crystal	system	method	remark	log10 of the first-order rate constant for reaction of the adsorbed species, in s⁻¹, at 250 °C
amorphous Al2O3 with 7.2 OH per nm²	reaction SiMe2(nBu)(NMe2) → SiMe2(nBu)* + NMe2* (SiMe2(nBu)(NMe2) = butyl(dimethylamino)dimethylsilane), 2.22 nm² cell, gas at 10 Pa	transition-state theory on HSE06-D3(BJ)//r²SCAN+rVV10	r2SCAN+rVV10 missed its lab check on sticking probabilities; one patch of a glass that a learned potential made; the slab has a lower form; with estimated vibrations	-3.6
SiOCH model surface of methylated a-SiO2 (2.8 Si-CH3/nm², 1.4 OH/nm²)	reaction RuCpEt(CO)2 → Ru(C5H5)Et(CO)* + CO (RuCpEt(CO)2 = dicarbonyl(cyclopentadienyl)(ethyl)ruthenium) at a full inhibitor layer of bis(dimethylamino)dimethylsilane (bound by SiMe2(NMe2)2 + H* → SiC4H12N* + C2H7N; 0.7 per nm²), 1.45 nm² cell, gas at 10 Pa	transition-state theory on ωB97M-V//r²SCAN+rVV10	not checked against measurements; from a constrained structure, not a true saddle; one patch of a glass that a learned potential made; the slab may have a lower form; with estimated vibrations	-12.0
a-HfO2 with an OH site density of 6.7 sites/nm²	reaction O-[C3H9Si]* + Hf(NMe2)4 → O-Hf(NMe2)3* + [C3H9Si]NMe2 (Hf(NMe2)4 = tetrakis(dimethylamido)hafnium) at a full inhibitor layer of chlorotrimethylsilane (bound by SiMe3Cl + H* → SiC3H9* + HCl; 2.5 per nm²), 1.19 nm² cell, gas at 10 Pa	transition-state theory on ωB97M-V//r²SCAN+rVV10	not checked against measurements; an unconfirmed saddle; one patch of a glass that a learned potential made; other bonds change too; with estimated vibrations	-9.8
amorphous Si3N4 with 4.3 NH2 and 4.3 NH per nm²	reaction [C11H19O2]* + Mo(CO)6 → [C11H19O2]Mo(CO)5* + CO at a full inhibitor layer of 2,2,6,6-tetramethyl-3,5-heptanedione (enol) (bound by Hthd + NH2* → C11H19O2* + NH3; 1.7 per nm²), less one molecule per cell,, 1.16 nm² cell, gas at 10 Pa	transition-state theory on rev-vdW-DF2//r²SCAN+rVV10	not checked against measurements; its edge-sharing tetrahedra may be unusually reactive; one patch of a glass that a learned potential made; the reference layer relaxed to a lower form; the slab has a lower form; with estimated vibrations	-3.3
clean TiN(100)	reaction Mo(NMe2)4 → C8H23MoN4* + H* (by C-H scission, on the surface's metal atoms; Mo(NMe2)4 = tetrakis(dimethylamido)molybdenum) at a full inhibitor layer of aniline (bound by aniline → C6H6N* + ½ H2; 4.5 per nm²), 1.78 nm² cell, gas at 10 Pa	transition-state theory on optB88-vdW//r²SCAN+rVV10	not checked against measurements; from a constrained structure, not a true saddle; its electronic state is in doubt; the inhibitors move aside, over an unknown barrier; with estimated vibrations	-32.9
bare Ru(0001)	reaction Ta(NMe2)5 → Ta(NMe2)4* + NMe2* (Ta(NMe2)5 = pentakis(dimethylamido)tantalum) at a full inhibitor layer of bis(dimethylamino)dimethylsilane (bound by SiMe2(NMe2)2 → SiC6H17N2* + ½ H2; 1.9 per nm²), 1.57 nm² cell, gas at 10 Pa	transition-state theory on optB88-vdW//r²SCAN+rVV10	not checked against measurements; an unconfirmed saddle; the inhibitors move aside, over an unknown barrier; with estimated vibrations	-14.9
clean (110) facet of Mo	reaction Ru(tmm)(CO)3 → C7H5O3Ru* + H* (by C-H scission; Ru(tmm)(CO)3 = tricarbonyl(trimethylenemethane)ruthenium) at a full inhibitor layer of acetylacetone (enol) (bound by Hacac → C5H7O2* + ½ H2; 3.3 per nm²), 1.54 nm² cell, gas at 10 Pa	transition-state theory on rev-vdW-DF2//r²SCAN+rVV10	not checked against measurements; with estimated vibrations	-16.6
hydroxylated monoclinic ZrO2 (-111) surface with a bridging OH density of 4.5 nm⁻²	reaction [C5H7O2]* + Hf(NMe2)4 → NMe2* + [C5H7O2]Hf(NMe2)3* (Hf(NMe2)4 = tetrakis(dimethylamido)hafnium) at a full inhibitor layer of acetylacetone (enol) (bound by Hacac + OH* → C5H7O2* + H2O; 3.0 per nm²), 1.33 nm² cell, gas at 10 Pa	transition-state theory on HSE06-D3(BJ)//r²SCAN+rVV10	not checked against measurements; from a constrained structure, not a true saddle; with estimated vibrations	-33.1